Task: estimate the HSE06 on r2SCAN geometries result for an In atom (bonded to 6 O; 3.96 Å from the defect) at an O vacancy (charge 0; the missing O was bonded to 1 In and 2 Ga; nearest metals Ga at 1.6 Å, Ga at 1.8 Å, In at 2.2 Å, Ga at 3.2 Å and Ga at 3.5 Å) in a-In-Ga-O (cation ratio In:Ga = 1:2) (remark: such values missed their lab check, which had only other elements; a learned potential made the glass).
Answer: nuclear quadrupole interaction constant C_Q(¹¹⁵In) -343 MHz

Task: estimate the B3LYP-D4/C-PCM result for aqueous-phase Si–O bond scission in the SiO₂ cluster model Si(OH)₂F-OSiH₃ by HO₂⁻ without O–O cleavage in the anion (3 additional explicit H₂O, etchant at 1 mol L⁻¹, associative reaction path) (remark: this method missed its lab check).
Answer: Gibbs free energy increase at 25 °C between the two points that define the ωB97M-V barrier 75.2 kJ/mol

Q: What does scalar-relativistic r2SCAN give for a two-atom system of uncharged Fe and As in free space (best candidate found for the electronic ground state)?
A: The HOMO level at 1.2 Å separation is -3.89 eV, the HOMO level at 1.3 Å separation is -4.41 eV, the HOMO level at 1.4 Å separation is -4.58 eV, the HOMO level at 1.5 Å separation is -4.65 eV, the HOMO level at 1.6 Å separation is -4.67 eV and the HOMO level at 1.8 Å separation is -5.06 eV.

Task: estimate the rev-vdW-DF2 result for a stepped Ru(10-15) slab with one Cu-for-Ru substitution in its topmost atomic plane.
Answer: h_Cu above the clean-surface top atomic plane 0.06 angstrom, Cu offset from the lattice site 0.06 angstrom, distance between Cu and the closest Ru atom 2.58 angstrom, q_Bader(Cu) 0.00 e and largest atomic displacement in the host lattice 0.05 angstrom